First-principles data

When the Cl_O defect in delafossite AgAlO₂ in R3̄m (in equilibrium with the phases into which the crystal would decompose) is calculated with r²SCAN with HSE06 band edges, the formation energy with Fermi level in mid gap is 3.72 eV.